First-principles data

| Crystal | Symmetry | Functional | Remark | net magnetic moment μ [μ_B/atom] |
|---|---|---|---|---|
| orthorhombic potassium magnesium bismuth telluride KMg₂BiTe | Pnnm | HSE06+D3 | - | 0.00 |
| orthorhombic BiGa₃Ge₁₁TeZr₈ | Amm2 | r2SCAN | - | 0.00 |
| orthorhombic GeN₂O₂Zn₃ | Pmc2₁ | HSE06 | - | 0.00 |
| Li3N | P63/m | HSE06 | - | 0.00 |
| monoclinic AlAs₂LiSe₂Sr₃ | P2/m | r2SCAN+rVV10 | - | 0.00 |
| trigonal zirconium gallium carbide Zr₉Ga₂C₆ | P-31m | r2SCAN | - | 0.00 |
| ErWO4Cl | C2/m | r2SCAN | 4f moments left out | 0.00 |
| triclinic barium bismuthate | P-1 | PBEsol | - | 0.00 |
| tetragonal cadmium beryllium sulfide Cd₄BeS₅ | I-4 | r2SCAN+rVV10 | - | 0.00 |
| ZnGa26N27 | F-43m | r2SCAN | - | 0.00 |
| tetragonal lanthanum rhenium oxide La₂ReO₅ | I4/m | r2SCAN+rVV10 | - | 0.00 |
| hexagonal sodium gallium silicide NaGaSi | P6₃/mmc | PBEsol | - | 0.00 |
| rhombohedral Ag₆BiCO₁₁ | R3m | r2SCAN+rVV10 | the magnetic order is undecided | 0.03 |
| hexagonal hafnium gallium boride Hf₃Ga₂B₄ | P-6m2 | r2SCAN | - | 0.00 |
| trigonal indium molybdenum oxide In₂MoO₆ | P321 | r2SCAN | - | 0.00 |
| LiThB4C4 | P4/mnc | r2SCAN | - | 0.00 |